bare Ru(0001) versus amorphous HfO2 with 6.7 OH per nm², initial uptake of tetrakis(dimethylamido)hafnium after the inhibitor butylphosphonic acid (100 Pa; a full layer wherever it stays), precursor at 10 Pa; transition-state theory on optB88-vdW//r2SCAN+rVV10 (no better than guessing on published processes) (remark: r2SCAN+rVV10 missed its lab check on sticking probabilities; first steps on ideal surfaces, not a film's selectivity; one patch of a glass that a learned potential made; this approach missed its lab check on selectivity; uptake on HfO2 is rough; uptake on Ru(0001) may be too low); decadic logarithm of the uptake rate ratio r(Ru(0001))/r(HfO₂) at 150 °C -64.4; decadic logarithm of the uptake rate ratio r(Ru(0001))/r(HfO₂) at 250 °C -51.9